Calculated properties

Formula  Symmetry  System  Functional  Result
ScCuRhSi2  I-4m2  -  PBEsol+DMFT  maximum long-time d-shell magnetic moment in the paramagnetic phase 0.064 μ_B; largest instantaneous d-shell magnetic moment 1.123 μ_B; quasiparticle mass enhancement 1/Z 1.037
L11 CuNi  -  -  PBEsol+DMFT  maximum long-time d-shell magnetic moment in the paramagnetic phase 0.256 μ_B; largest instantaneous d-shell magnetic moment 1.005 μ_B; quasiparticle mass enhancement 1/Z 2.033
HfMoGa  Imma  -  PBEsol+DMFT  maximum long-time d-shell magnetic moment in the paramagnetic phase 0.100 μ_B; largest instantaneous d-shell magnetic moment 1.748 μ_B; quasiparticle mass enhancement 1/Z 1.046
Fe2Co  P-3m1  (0001)-plane biaxial strain: -1.5%  PBEsol+DMFT  maximum long-time d-shell magnetic moment in the paramagnetic phase 2.222 μ_B; largest instantaneous d-shell magnetic moment 2.564 μ_B